Simulation summary

| Crystal | Space group | Case | Functional | Remark | Result |
|---|---|---|---|---|---|
| In-Ga-Zn oxide (amorphous, 1:3:6 metal atomic ratio) | - | O atom (bonded to 1 In, 1 Ga and 2 Zn; to 1 In, 1 Ga and 1 Zn without the defect; 3.36 Å from the defect) at interstitial H (charge -1; as H on metal; nearest metals Zn at 1.7 Å, Ga at 1.9 Å, Ga at 2.8 Å, In at 2.8 Å and Zn at 2.9 Å) | LAK on r2SCAN geometries | such values missed their lab check; a learned potential made the glass; usually not the lowest form at this charge | ¹⁷O NMR quadrupolar coupling parameter C_Q 3.02 MHz |
| a-InGaZnO4 with 6.9 surface OH sites per nm² | - | band of the Si-H stretch of SiH2 bonded to two O (the lower in wavenumber of 2 such; one mode per cell) at the reacting site after the step O-H* + O-SiH2(NEt2)* → (O)2SiH2* + HNEt2 (earlier: SiH2(NEt2)2 binds at O-H and loses NEt2 as HNEt2), cell area 1.2 nm² | r2SCAN+rVV10 | such values missed their lab check in r2SCAN+rVV10; one small patch, and a learned potential made the glass; the product may have lower forms | wave number (harmonic) 2112 cm-1; anharmonic wavenumber ν̃_anh (Morse approximation) 2031 cm-1; harmonic wavenumber after deuteration (H → D) 1518 cm-1 |
| AlN (aluminum nitride) | - | S_{N}, charge 0, spin 1/2, about Cs symmetry, nucleus: Al with 4 N at 1.86 to 1.90 Å, 4.99 Å from the atom with the most spin, mean of 2 alike | DD-PBE0 on HSE06 geometries | the sign means little, as η is near 1 | aluminum-27 nuclear quadrupole coupling eQV_zz/h 2.47 MHz |
| GaSb (gallium antimonide) | F-43m | interstitial O at the core of the 30° Shockley partial dislocation with Sb core atoms, Burgers vector 1/6⟨112⟩, line along ⟨110⟩, glide plane (111), core structure: glide set, with its core atoms paired along the line, one defect per 17.3 Å of line | r2SCAN | - | nearest-neighbor distance of O at the dislocation core, charge state 0 1.83 Å; Löwdin charge on O at the dislocation core in charge state 0 -0.78 e; distance from the dislocation core center to the most stable site, q = 0 2.5 Å; percentage excess in Voronoi volume, in the pristine core, at its preferred site in charge state 0 3.4 % |
| Si(100)-(2×1), with one Br on each dimer atom | - | one impact of a neutral 75 eV Ar atom, incident along the normal, aimed at a point 0.1 Å from the highest Si atom, on a line that passes 0.77 Å from Br 2.1 Å above the top and 0.10 Å from Si at the top, slab at 0 K | r2SCAN molecular dynamics | not checked against measurements; one trajectory, not a mean | exit angle of the Br ejected from the front (from the normal) 39 degrees; off-normal exit angle of the reflected Ar projectile 21 °; scattering angle θ of reflected argon (from the direction of incidence) 159 °; exit angle of the SiBr ejected from the front (from the normal) 46 degrees |
| α-cristobalite SiO2(101) slab bearing 4.9 single silanols (≡Si-OH) per square nanometer of surface | - | band of the Hf-O stretch of OH bonded to Hf (one mode per cell) at the reacting site before the step Hf-O-H* + Ti(OMe)4 → Hf-O-Ti(OMe)3* + MeOH (earlier: HfCl4 binds at O-H and loses Cl as HCl, then H2O replaces the grafted group's Cl with OH, releasing HCl (three times)), cell area 1.6 nm² | rev-vdW-DF2 | not checked against measurements; less sure, as it couples to atoms that were held | out-of-plane IR intensity per cell 96 km/mol |
| monoclinic ZrO2 | P21/c | (V_{O} + Ga_{Zr}) complex, charge 0, spin 1/2, on the O site with 3 Zr at a mean 2.09 Å, about C1 symmetry, nucleus: Zr with 6 O at 2.04 to 2.28 Å, 3.48 Å from the atom with the most spin | PBEsol on HSE06 geometries | this charge is never the stable one | atomic spin population (Voronoi partitioning) 0.205 electrons |
| Ni | Fm-3m | type-B ledge (close-packed, with a triangular microfacet as its riser) on the (111)-oriented surface, non-reconstructed (221) vicinal slab, 1 ML step height, 7.1 Å terrace width | PBEsol | the same calculation in r2SCAN+rVV10 missed its lab check | step energy per repeat unit along the edge 420 meV; step energy per unit length 171.7 meV/Å |
| InSb (indium antimonide) | - | Au_{i} | r2SCAN+rVV10 with HSE06 band edges + a hydrogenic model with r2SCAN's band mass | an unsure finite-size correction; a lower state may be missing; spin-orbit coupling matters here, and is left out; less sure for a partly filled d or f shell; this method missed its lab check | transition level ε(0/+) measured from the VBM 0.36 eV; transition level ε(0/+) measured down from the CBM 0.00 eV |
| an O vacancy near the interface of SiO2 on the polar faces of 4H-SiC (model 3) | - | 1.9 Å into the amorphous SiO2 from interface 1, the Si face, (0001), of 4H-SiC against SiO2, total charge 0, reaction: Si-Si + H2 → Si-H + H-Si | HSE06 + transition-state theory with a kT/h prefactor | one path at one site in one model; the reactants have a lower arrangement; not checked against measurements | log10 of the forward rate constant (s⁻¹) from the ZPE-corrected barrier at 125 °C -10.2; log10 of the forward rate constant (s⁻¹) from the ZPE-corrected barrier at 400 °C -0.5 |
| 2H-MoS2 | P63/mmc | Ti_{Mo}, net spin moment: 0 μB for charge 0, 1 μB for charge -1 | DD-r2SCAN | such barriers missed their lab check, and real ones can be far lower | Marcus hole-capture barrier, q = -1 1.11 eV |
| single Ge atom adsorbed on Hf(0001) | - | - | RPBE | the same calculation in r2SCAN+rVV10 missed its lab check on barriers; the slab's magnetism may be an artefact | surface migration energy by the hopping mechanism, easiest direction 0.284 eV |
| bare Ta(110) surface | - | C atom (in C3H9Si; bonded to 3 H and Si, and to Ta of the surface; one of 2 alike) of reacted SiHMe3 (split into C3H9Si (on Ta) and H (on Ta)), surface coverage 0.81 nm⁻² | PBEsol ΔSCF on r2SCAN+rVV10 geometries | not checked against measurements; other products may be lower | core-level C 1s binding-energy shift (relative to C bonded to 3 H and Si in gaseous SiHMe3, after adding the adsorbate-free surface's work function) -1.14 eV |
| single cobalt adatom on Cu(100) whose surface layer is a quarter Cr | - | - | PBEsol | not checked against measurements; a lower route may have been missed; the added element's arrangement is assumed | surface migration energy by the hopping mechanism, easiest direction 0.708 eV |
| bixbyite Dy2O3 | - | substitutional Rh on the Dy site, at the 8a Wyckoff position with 6 O nearest neighbours, average distance 2.28 Å | HSE06 | less sure for a partly filled d or f shell; the host's gap may be too narrow | transition level ε(2-/-) measured from the VBM 4.23 eV; transition level ε(2-/-) measured down from the CBM 1.24 eV |
| reaction Ir(EtCp)(cod)* → Ir(cyclo[CCH2CH2CHCHCH2CH2CH])(EtCp)* + H* on Ir(100) | - | cod: 1,5-cyclooctadiene | harmonic transition-state theory on RPBE//rev-vdW-DF2 | an adsorbate's ring lies on the surface, and has nearly left its metal | 300 °C reverse rate constant per site at unit coverages, log10(k/s⁻¹) -9.2 |
| V_O defect in the interface region of a-Al2O3 on a-SiO2 | - | 2.1 Å into the amorphous Al2O3 from interface 1, total charge 0, reaction: the O vacancy + H2 → 2 H on its cations | HSE06 | one path at one site in one model; not checked against measurements | energy change of the reaction (products minus reactants) -1.61 eV |
| reaction Ru(C6H6)(chd)* → Ru(cyclo[CCHCHCHCHCH])(chd)* + H* on Al/Ru-terminated RuAl(110) | - | chd: 1,3-cyclohexadiene | r2SCAN+rVV10//rev-vdW-DF2 | this method puts whole depositions too far uphill; an adsorbate's ring lies on the surface, and has nearly left its metal; the slab's lower magnetic state isn't used | surface reaction energy ΔE, each adsorbate in its own cell -2.77 eV |
| aqueous-phase oxidation of the Ge-Ge bond of Ge(GeH3)3-GeH3 (Ge cluster model) by H2O2 + HCl | - | 1 mol dm⁻³ preassociated etchant, 3 further water molecules treated explicitly, oxidation in one elementary step | ωB97M-V/C-PCM//B3LYP-D4 | this method missed its lab check; the change with temperature is unreliable; probably too high, as this functional overestimates saddles with a long O-O bond; ωB97M-V's barriers for Ge and SiGe are far above those from measured etch rates | log10 k (Eyring, per bond, k in s⁻¹, 80 °C, 1 M preassociated etchant) -11.3 |
| partially F-substituted Ge(100)-(2×1):H (one H per dimer atom, 3.1 H nm⁻² exchanged for F) | - | 1.28 nm² surface cell | HSE06//r2SCAN+rVV10 | r2SCAN+rVV10 missed its lab check on level shifts | highest occupied state of the slab's upper half relative to the vacuum level -6.30 eV; LUMO energy of the top half of the slab with respect to the vacuum level -4.53 eV |
| splitting of Si(OSiH3)(CH3)2–OSiH3 (a cluster mimicking low-k organosilica) at the Si–O bond by H2PO4⁻ under aqueous conditions | - | with 3 extra explicit water molecules and 1 M etchant, via an associative route | ωB97M-V/SMD//B3LYP-D4 | this method missed its lab check; no saddle was found, so a constrained structure stands in for it; in ωB97M-V/SMD it lies below a neighboring minimum, so is no barrier from that side | Gibbs free energy change at 25 °C from the separated reactants to transition state 1 (Si-O bond-forming step) 66.6 kJ/mol |
| GaAs (gallium arsenide) | F-43m | undissociated screw dislocation with interstitial Ni at its core,, Burgers vector 1/2⟨110⟩, line along ⟨110⟩, core structure: glide set, reconstructed with a double period, one defect per 16.0 Å of line | dielectric-dependent r2SCAN hybrid on r2SCAN geometries | the same calculation in r2SCAN missed its lab check in Si | E_b to the dislocation (q = 0, E_b > 0 attractive) 1.16 eV |
| fluorinated monoclinic ZrO2(-111), with 18.0 F per nm² | - | reaction Zr* + 4 F* + 2 CH3CN(g) → Zr vacancy + ZrF4(CH3CN)2(g) at a top Zr atom (originally bonded to 6 F; already out on the surface, 6.4 Å from its lattice site), in a rebuilt form of the surface, 1.33 nm² cell | RPBE//r2SCAN+rVV10 | not checked against measurements; the surface has many rebuilt forms, and lower ones may exist; the surface is metastable, as it has a lower form | net reaction energy per atom removed 0.28 eV |
| S-adsorbed Al(100) (θ = 3.1 S/nm², initially adsorbate-free surface) | - | 1.27 nm² surface cell | r2SCAN+rVV10 | a rebuilt layer, which a real surface needn't reach; from a provisional projection | average back-bond ICOHP to Al before surface modification (bonds that stay intact, surface Al that receives 1 added S) -2.06 eV; ICOHP_avg,after of retained Al–Al back bonds for surface Al coordinated by 1 added S -1.74 eV |
| Si(SiH3)(OH)2-H + H2O2 + F⁻ reaction in water oxidizing the Si-H bond (silicon cluster model) | - | stepwise oxidation by 1 molar preassociated etchant with 3 added explicit waters | DLPNO-CCSD(T)/CBS//B3LYP-D4 plus ωB97M-V/SMD solvation | this method missed its lab check; the change with temperature is unreliable | log10 k (Eyring, per bond, k in s⁻¹, 80 °C, 1 M preassociated etchant) -2.3 |
| gaseous AlMe2Ph | - | name: dimethyl(phenyl)aluminium | binary-encounter-Bethe (BEB) theory on G0W0 levels//ωB97X-D3(BJ) | not checked against measurements | total electron impact ionisation cross-section at 10 eV 0.335 Å²; total electron impact ionisation cross-section at 12 eV 1.57 Å²; total electron impact ionisation cross-section at 15 eV 4.39 Å²; total electron impact ionisation cross-section at 20 eV 9.96 Å²; total electron impact ionisation cross-section at 30 eV 17.6 Å²; total electron impact ionisation cross-section at 50 eV 23.3 Å² |
| amorphous gallium zinc oxide with an atomic Ga:Zn ratio of 1:1 | - | O atom (bonded to 1 Ga and 3 Zn; 2.65 Å from the defect) at an O vacancy holding one H (charge -1; as H on metal; the missing O was bonded to 2 Ga and 1 Zn; nearest metals Ga at 1.4 Å, Ga at 2.0 Å, Zn at 2.0 Å, Ga at 3.3 Å and Ga at 3.5 Å) | LAK on r2SCAN geometries | such values missed their lab check; a learned potential made the glass; metals trap two of the electrons; includes a lasting rearrangement of the glass | ¹⁷O NMR quadrupolar coupling parameter C_Q 2.01 MHz |
| (10-10)-oriented β-Si3N4 with surface concentrations of 4.5 × 10¹⁴ NH2/cm² and 4.5 × 10¹⁴ NH/cm² | - | S atom (in SH; bonded to H, and to Si of the surface; donating an H bond to N) of the adsorbed product of the step NH2* + H2S → SH* + NH3, surface coverage 0.76 nm⁻² | r2SCAN ΔSCF on r2SCAN+rVV10 geometries | its lab check passed, but had no case like this; the product may have lower forms | S 2p3/2 core-level binding energy (CLBE, from the surface's pre-adsorption vacuum level, aligned to one measured peak) 166.06 eV |
| silicon–hydrogen bond cleavage by the OH⁻ ion in water for silicon modeled as a SiH(SiH3)F-H cluster | - | with 3 extra explicit water molecules and 1 M etchant, via an associative route | ωB97M-V/SMD//B3LYP-D4 | this method missed its lab check; another path, with a much lower barrier, may be taken instead; rough, as its top isn't a saddle | Gibbs free energy of activation ΔG‡ at 25 °C for the greatest climb from the reactants or any previously reached minimum 42.2 kJ/mol; log10 of the per-bond transition state theory rate in s⁻¹ at 25 °C in 1 M etchant 5.4 |
| interstitial H near the interface of SiO2 on Si(110) | - | 0.3 Å into the Si from interface 1, bonded to 1 Si at charge +1, bonded to 1 Si at charge -1 | HISS | one site in one model; shallow levels aren't counted | ground-state charge state in the p-type limit (E_F at the Si VBM) 1 e; stable defect charge at the n-type limit of the Si gap (E_F = E_CBM) -1 e |
| diffusion of the pair of substitutional As and a vacancy on Si sites along the coincidence interface of tetragonal WSi2(110) with Ti-terminated TiN(111) | - | 4:9 coincidence cell, rotation angle 0.2°, TiN strained by 1.2% and 0.4% | PBEsol | the same calculation in r2SCAN missed its lab check; an idealized interface | migration barrier along [-111] 2.30 eV; migration energy barrier for the in-plane direction perpendicular to [-111] 2.30 eV; lowest activation energy for migration along the boundary minus that in the bulk 1.31 eV; migration barrier in the easiest direction minus the bulk's, plus the segregation energy 0.40 eV |
| AlAs (space group F-43m) doped with 3.4×10²⁰ cm⁻³ Se occupying 1.56% of the As sublattice | - | periodic neutral impurities, r2SCAN lattice of the undoped host, spin-orbit coupling neglected | TASK on r2SCAN geometries | not checked against measurements | ΔE_C on doping, lowest sublevel of the split edge -0.109 eV; unfolded spectral weight of the lowest component of the split conduction band minimum 32 %; energy shift on doping of the second-lowest component of the split conduction band minimum -0.020 eV; unfolded spectral weight of the second-lowest component of the split conduction band minimum 67 % |